Computed values

crystal; symmetry; system; functional; result
C4H5N3O2; P1; at 6 GPa; HSE06+D3; "maximum distance from C to its first-shell neighbors 1.392 Å; relative change in volume ΔV/V_0 -19.54 %"
Ge3Si2C; Cm; +1% biaxial strain in the (001) plane; DFT-r2SCAN; "maximum distance from C to its first-shell neighbors 2.073 Å; strain perpendicular to the (001) plane -0.549 %"
C27H22N2O; P-1; at 2 GPa; rVV10; "maximum distance from C to its first-shell neighbors 1.525 Å; relative change in volume ΔV/V_0 -9.300 %"
carbon ditelluride; Pbcn; at 1 GPa; r2SCAN+D3(BJ); "maximum distance from C to its first-shell neighbors 1.903 Å; relative change in volume ΔV/V_0 -10.28 %"
Y2FeC2; C2/m; +3% biaxial strain in the (001) plane; DFT-PBEsol; "maximum distance from C to its first-shell neighbors 1.870 Å; strain perpendicular to the (001) plane -1.790 %"
C2Cl4N3P; Cmcm; +1.5% biaxial strain in the (010) plane; HSE06+D3; "maximum distance from C to its first-shell neighbors 1.332 Å; strain perpendicular to the (010) plane -0.979 %"
C4H12I4N2; P-1; at 6 GPa; DFT-HSE06; "maximum distance from C to its first-shell neighbors 1.089 Å; relative change in volume ΔV/V_0 -28.05 %"
C4H8N10O8; P-1; -1.6% biaxial strain in the (010) plane; r2SCAN+D3(BJ); "maximum distance from C to its first-shell neighbors 1.444 Å; strain perpendicular to the (010) plane 1.406 %"